Calculated properties

Calculations on Sn substituting for W (Sn_W) (site 1 of 3) in monoclinic W2N3 (Cm) (substituted fraction x = 1/12) with BEEF-vdW (remark: doubtful: it includes the strain energy of another functional's geometry) yield a substitutional energy of 7.28 eV.

Calculations on B substituting for Zn in ZnGaAlS4 (I-4) (1 in 5) with DFT-PBEsol yield a substitutional energy of 3.25 eV.

Calculations on Ru substituting for Fe (Ru_Fe) in monoclinic Sn2FeLiO6 (C2/c) (substituted fraction x = 1/4) with DFT-HSE06 (remark: not the ground state; doubtful: it includes the strain energy of another functional's geometry) yield a substitutional energy of 2.67 eV.

With N12, we obtain for Cr substituting for Si in reidite (ZrSiO4) (I41/a) (1 in 8) (remark: doubtful: it includes the strain energy of another functional's geometry) a substitutional energy of 3.67 eV.

Calculations on Si substituting for I (Si_I) (site 2 of 4) in triclinic AuNaI4O12 (P1) (substituted fraction x = 1/8) with DFT-r2SCAN yield a substitutional energy of -4.87 eV.

Calculations on Ta substituting for Nb (Ta_Nb) (site 1 of 2) in trigonal WNb2ZrN4 (P3m1) (substituted fraction x = 1/8) with DFT-HSE06 yield a substitutional energy of 0.06 eV.

Calculations on Pb substituting for In (Pb_In) in tetragonal InCa5 (P4/mmm) (substituted fraction x = 1/4) with r²SCAN+rVV10 (remark: doubtful) yield a substitutional energy of -0.29 eV.

With r²SCAN+D3(BJ), we obtain for Cd substituting for Lu in Lu2Si2O7 (C2/m) (1 in 6) a substitutional energy of 8.85 eV.

Calculations on Ge substituting for Ga in ScGa2AlN4 (Cmmm) (1 in 8) with DFT-HSE06 (remark: doubtful: it includes the strain energy of another functional's geometry) yield a substitutional energy of 1.86 eV.

Calculations on Al substituting for Ti (Al_Ti) in ilmenite TiNiO3 (substituted fraction x = 1/8) with DFT-HSE06 (remark: not the ground state; doubtful: it includes the strain energy of another functional's geometry) yield a substitutional energy of 3.56 eV.

Calculations on Cu substituting for Cr in WCr4Ga (F-43m) (1 in 16) with rev-vdW-DF2 (remark: doubtful: it includes the strain energy of another functional's geometry) yield a substitutional energy of 1.18 eV.

Calculations on Ru substituting for Fe (Ru_Fe) in tetragonal Co2FeW (P4/mmm) (substituted fraction x = 1/8) with MS-B86bl (remark: doubtful: it includes the strain energy of another functional's geometry) yield a substitutional energy of -0.02 eV.

With OFR2, we obtain for Si substituting for Ge (Si_Ge) in orthorhombic Ag2MgGeS4 (Pmn21) (substituted fraction x = 1/4) (remark: doubtful: it includes the strain energy of another functional's geometry) a substitutional energy of -0.93 eV.

Calculations on Fe substituting for Al (3-fold site) in NiAl3 (Pnma) (1 in 24) with DFT-HSE06 yield a substitutional energy of 0.61 eV.

With DFT-PBEsol, we obtain for Pb substituting for Mg (Pb_Mg) in tetragonal NiSc2Mg (P4/mmm) (substituted fraction x = 1/8) a substitutional energy of -1.21 eV.

Calculations on Sb substituting for Te (Sb_Te) (5-fold site) in monoclinic RbCsTe3 (Cc) (substituted fraction x = 1/18) with BLYP (remark: doubtful: it includes the strain energy of another functional's geometry) yield a substitutional energy of 0.32 eV.